Computed values

## La2Cr4SiGe3C2 (I4mm)
LDA+SOC results
remark: doubtful: it includes the strain energy of another functional's geometry
mixing energy relative to LaCr<sub>2</sub>Si<sub>2</sub>C and LaCr<sub>2</sub>Ge<sub>2</sub>C in the P4/mmm structure: 12.86 meV per atom